{"compound": "ZnInGaO₄", "space_group": "R3m, no. 160", "system": "Agᵢ center", "method": "DD-RSH-CAM", "remark": "a lower state may be missing; a further charge may be stable; this method missed its lab check", "highest stable charge state [e]": 3, "lowest stable net charge [e]": 0.00}
{"compound": "α-quartz GeO₂", "space_group": "P3₁21, no. 152", "system": "In_{Ge} center", "method": "r2SCAN with HSE06 band edges", "remark": "this method missed its lab check", "highest stable charge state [e]": 3, "lowest stable net charge [e]": -1}
{"compound": "wurtzite AlN", "space_group": "P63mc", "system": "Re on Al's site", "method": "HSE06 hybrid DFT", "remark": "a charge may not be stable", "highest stable charge state [e]": 4}
{"compound": "hexagonal MoSi₂", "system": "Bᵢ center", "method": "HSE06 hybrid DFT", "remark": "a lower state may be missing; a further charge may be stable; this method missed its lab check", "highest stable charge state [e]": 3}
{"compound": "tetragonal PbTiO₃", "system": "Co_{Pb} center", "method": "HSE06 hybrid DFT", "remark": "a further charge may be stable; this method missed its lab check", "highest stable charge state [e]": 1, "lowest stable net charge [e]": -1}
{"compound": "rutile SnO2", "space_group": "P42/mnm", "system": "interstitial Co", "method": "r2SCAN with HSE06 band edges", "remark": "a lower state may be missing; a further charge may be stable", "highest stable charge state [e]": 3, "lowest stable net charge [e]": 1}
{"compound": "rhombohedral Bi₂Te₃", "space_group": "R3̄m, no. 166", "system": "Hᵢ center", "method": "r2SCAN+rVV10 with HSE06 band edges", "remark": "a lower state may be missing; this method missed its lab check", "highest stable charge state [e]": 1, "lowest stable net charge [e]": -1}
{"compound": "PZT 50/50 (Pb2ZrTiO6)", "space_group": "R3m, rhombohedral", "system": "cerium incorporated on the lead sublattice, lattice site of multiplicity 3 and Wyckoff letter a, bonded to 9 O, bond lengths averaging 2.77 Å", "method": "DD-RSH-CAM", "remark": "a further charge may be stable; not checked against measurements", "highest stable charge state [e]": 2, "lowest stable net charge [e]": 0.00}